P-phase copper(I) tetrathiomolybdate, 600 K | r²SCAN+rVV10 | κ_lat (a axis): 4.7 W/(m K) | lattice thermal conductivity κ_l in the b direction: 4.7 W/(m K) | lattice thermal conductivity κ_l in the c direction: 0.83 W/(m K)
CrTiWO6 (space group P42nm) | r²SCAN+U | total magnetic moment per atom: 0.4 μ_B/atom
TlSmSe2 (space group R-3m), holes | r²SCAN with spin–orbit coupling | maximum S²σ/τ at 300 K: 2.2 ×10¹⁰ W/(m K² s) | maximum S²σ/τ at 600 K: 6.3 ×10¹⁰ W/(m K² s) | maximum S²σ/τ at 900 K: 12 ×10¹⁰ W/(m K² s)
SrVSi2O6 (space group C2/c), 300 K | r²SCAN+U | single-grain lattice thermal conductivity κ_l (a axis, 100 nm grain): 4.8 W/(m K) | lattice thermal conductivity along the b axis within a single 100 nm grain: 3.6 W/(m K) | c-axis lattice thermal conductivity of a single 100 nm grain: 6.3 W/(m K)
In2Si2O7 (space group C2/m), electrons | HSE06 with spin–orbit coupling | Seebeck coefficient (1e+18 cm⁻³ doping, 900 K): -514 μV K⁻¹ | Seebeck coefficient (1e+19 cm⁻³ doping, 900 K): -318 μV K⁻¹ | Seebeck coefficient (1e+20 cm⁻³ doping, 900 K): -140 μV K⁻¹
Zn2TeSe (space group P-4m2) | r²SCAN+rVV10 | combined compliance S11 + S12 (0 K): 13.6 1/TPa | s13(0 K): -7.97 1/TPa | s33(0 K): 21.9 1/TPa
magnesium orthogermanate (space group Fd-3m) | r²SCAN | Fröhlich α for holes: 3.8 | electron Fröhlich coupling constant: 1.4
InGaN2 (space group I-42d), electrons | HSE06 with spin–orbit coupling | Seebeck coefficient (1e+18 cm⁻³ doping, 600 K): -323 μV K⁻¹ | Seebeck coefficient (1e+19 cm⁻³ doping, 600 K): -146 μV K⁻¹ | Seebeck coefficient (1e+20 cm⁻³ doping, 600 K): -45 μV K⁻¹
NiPdS4 (space group C2/c) | r²SCAN+rVV10 | average vibrational frequency of the nickel atoms: 198 cm^-1 | average vibrational frequency of the palladium atoms: 156 cm^-1 | average vibrational frequency of the sulfur atoms: 285 cm^-1
Y3NbO7 (space group P-1), hole transport | HSE06 with spin–orbit coupling | maximum S²σ/τ at 300 K: 9.3 ×10¹⁰ W/(m K² s) | maximum S²σ/τ at 600 K: 13 ×10¹⁰ W/(m K² s) | maximum S²σ/τ at 900 K: 15 ×10¹⁰ W/(m K² s)
lanthanum fluoroselenide (space group Pnma), 300 K | r²SCAN+rVV10 | wavenumber below which vibrational modes carry 50% of the heat current: 39 cm^-1 | wavenumber below which vibrational modes carry 90% of the heat current: 124 cm^-1
CaSnS3 (space group R-3), 300 K | r²SCAN | percentage ratio of third-order to harmonic forces under classical thermal sampling: 18 | four-phonon percentage of the total scattering rate of heat-carrying phonons: 4 | percentage of κ_lat carried by phonon coherences: 6
CuGa3As2Te2 (space group P-4m2) | r²SCAN+rVV10 | average vibrational frequency of the copper atoms: 140 cm^-1 | average vibrational frequency of the gallium atoms: 169 cm^-1 | average vibrational frequency of the arsenic atoms: 181 cm^-1 | average vibrational frequency of the tellurium atoms: 126 cm^-1
Ca2GeO4 (space group Pnma) | r²SCAN | average vibrational frequency of the calcium atoms: 227 cm^-1 | average vibrational frequency of the germanium atoms: 295 cm^-1 | average vibrational frequency of the oxygen atoms: 434 cm^-1
Ag2CdSnS4 (space group Pc) | r²SCAN+rVV10 and r²SCAN | elastic stiffness C11: 91.8 GPa | elastic stiffness C12: 49.3 GPa | elastic stiffness C13: 46.6 GPa | elastic stiffness C22: 75.9 GPa | elastic stiffness C23: 51.4 GPa | elastic stiffness C33: 73.8 GPa
palladium(IV) oxide (space group Pnnm) | r²SCAN with spin–orbit coupling (remark: The undoped crystal's own electrons and holes change the coefficient by 10 μV/K or more up to 10²⁰ per cm³ at 600 K and up to 10²¹ at 900 K, and the second set's often at heavier doping and lower temperature too. Those values, of which some even have their sign reversed, hang on the gap, and on giving electrons and holes the same relaxation time. r2SCAN usually makes a gap too narrow. HSE06 gives these bands a gap of 1.41 eV) | n_i(300 K): 4e+16 cm^-3 | n_i(600 K): 1.1e+19 cm^-3 | n_i(900 K): 9.5e+19 cm^-3
wolframite-type nickel(II) molybdate (space group P2/c), inner-shell 1s electrons of O atoms | HSE06 | core-level binding energy referenced to the VBM: 526.86 eV
pyrite-type ZnSe2 (space group Pa-3), holes | r²SCAN with spin–orbit coupling (remark: The undoped crystal's own electrons and holes change the coefficient by 10 μV/K or more up to 10¹⁸ per cm³ at 900 K, and the second set's often at heavier doping and lower temperature too. Those values hang on the gap, and on giving electrons and holes the same relaxation time. r2SCAN usually makes a gap too narrow. HSE06 gives these bands a gap of 1.64 eV) | Seebeck coefficient (1e+18 cm⁻³ doping, 900 K): 624 μV K⁻¹ | Seebeck coefficient (1e+19 cm⁻³ doping, 900 K): 482 μV K⁻¹ | Seebeck coefficient (1e+20 cm⁻³ doping, 900 K): 287 μV K⁻¹ | Seebeck coefficient (1e+21 cm⁻³ doping, 900 K): 111 μV K⁻¹
Pb4SeBr6 (space group Imm2), conduction electrons | HSE06 with spin–orbit coupling | Seebeck coefficient (1e+18 cm⁻³ doping, 900 K): -624 μV K⁻¹ | Seebeck coefficient (1e+19 cm⁻³ doping, 900 K): -426 μV K⁻¹ | Seebeck coefficient (1e+20 cm⁻³ doping, 900 K): -236 μV K⁻¹ | Seebeck coefficient (1e+21 cm⁻³ doping, 900 K): -73 μV K⁻¹
Ge2TeSe (space group R3m) | r²SCAN+rVV10 and r²SCAN | largest squared electromechanical coupling factor for thickness-shear vibration: 20.5 % | largest effective transverse piezoelectric coefficient of a clamped film: 1.52 C m⁻² | highest figure of merit for piezoelectric energy harvesting: 9.6 GPa
Sr6Te3SeS2 (space group C2/m), holes | HSE06 with spin–orbit coupling | maximum S²σ/τ at 300 K: 2.8 ×10¹⁰ W/(m K² s) | maximum S²σ/τ at 600 K: 9.2 ×10¹⁰ W/(m K² s) | maximum S²σ/τ at 900 K: 18 ×10¹⁰ W/(m K² s)
Cu2VO3(PO4) (space group Cm) | r²SCAN and HSE06 (remark: signs depend on the cell's orientation) | piezoelectric tensor component e11: -0.11 C m⁻² | piezoelectric tensor component e12: -0.20 C m⁻² | piezoelectric tensor component e13: -0.16 C m⁻² | piezoelectric tensor component e15: -0.11 C m⁻² | piezoelectric tensor component e24: 0.01 C m⁻² | piezoelectric tensor component e26: -0.13 C m⁻²
LiBa3SbO6 (space group R-3c) | r²SCAN | highest lattice vibrational frequency: 641 cm^-1 | highest long-wavelength LO phonon frequency ω_LO: 634 cm^-1 | DOS-weighted average phonon frequency ω_av: 267 cm^-1 | T_D derived from the average phonon frequency: 512 K | width of the widest forbidden frequency range between phonon bands: 26 cm^-1 | ZPE: 49.6 meV per atom
HfGeTe4 (space group Cmc21) | r²SCAN+rVV10 and r²SCAN (remark: signs depend on the cell's orientation) | piezoelectric coefficient d15: 5.2 pC/N | piezoelectric coefficient d24: 13.6 pC/N | piezoelectric coefficient d31: -2.7 pC/N | piezoelectric coefficient d32: 8.4 pC/N | piezoelectric coefficient d33: 1.9 pC/N